Simulation summary

[r2SCAN] K3Na2Ag3Sn4O12(001) surface (space group C2/m, #12) (remark: may be polar): specific surface energy = 1.84 J m⁻²
[r2SCAN] lutetium molybdate(021) surface (space group C2/c, #15) (remark: perhaps lowered by a distortion): specific surface energy = 0.56 J m⁻²
[r2SCAN] Li4BaSrCaSi2N6 (space group C2), (111) surface: specific surface energy = 0.84 J m⁻²
[r2SCAN] Sc2Re3Os (space group P63/mmc), (11-23) surface: specific surface energy = 2.84 J m⁻²
[r2SCAN] Pd5Tl3(011) surface (space group Pmma, #51): specific surface energy = 0.92 J m⁻²
[r2SCAN] ThOs2P2(112) surface (space group P4/nmm, #129): specific surface energy = 1.56 J m⁻²
[r2SCAN] Be3AlN3(11-20) surface (space group R3m, #160): specific surface energy = 2.26 J m⁻²
[r2SCAN] HfTaSi (space group Pnma), (110) surface: specific surface energy = 2.61 J m⁻²
[PBEsol] Mo3Sb(110) surface (space group Pm-3n, #223): specific surface energy = 2.06 J m⁻²
[r2SCAN] Pb16PtZr16O47(110) surface (space group P1, #1): specific surface energy = 0.74 J m⁻²
[r2SCAN] Sc4ZrN5 (space group Cmmm), (001) surface: specific surface energy = 1.44 J m⁻²
[r2SCAN] LaNb2O6(10-1) surface (space group C2/m, #12) (remark: perhaps lowered by a distortion): specific surface energy = 0.71 J m⁻²
[r²SCAN+rVV10] IrSb3 (space group Im-3), (100) surface, another cut (remark: may be polar): specific surface energy = 1.24 J m⁻²
[r2SCAN] Ba4Ag3Si20(0001) surface (space group R3c, #161): specific surface energy = 0.95 J m⁻²
[r2SCAN] CaZr3N3H(100) surface (space group Pm-3m, #221): specific surface energy = 1.11 J m⁻²
[r2SCAN] copper(I) perrhenate(01-11) surface (space group P3_121, #152): specific surface energy = 0.20 J m⁻²
[r2SCAN] TiNb2Co2NiSi3(121) surface (space group Pnma, #62), no spin: specific surface energy = 2.68 J m⁻²
[r2SCAN] YHf2(11-21) surface (space group P6/mmm, #191): specific surface energy = 1.68 J m⁻²
[r2SCAN] Ca2As7I(201) surface (space group P2_13, #198) (remark: perhaps lowered by a distortion): specific surface energy = 0.26 J m⁻²
[r2SCAN] Mg4AgP3(100) surface (space group Imm2, #44): specific surface energy = 0.76 J m⁻²
[r2SCAN] HgScAlSiO6(11-1) surface (space group C2, #5) (remark: may be polar): specific surface energy = 1.06 J m⁻²
[r²SCAN+D4] YC7 (space group C2/m), (001) surface: specific surface energy = 0.23 J m⁻²
[r2SCAN] low-pressure magnesium boron nitride(20-21) surface (remark: may be polar): specific surface energy = 1.37 J m⁻²
[r²SCAN+rVV10] SrPb2S3(001) surface (space group C2/m, #12): specific surface energy = 0.51 J m⁻²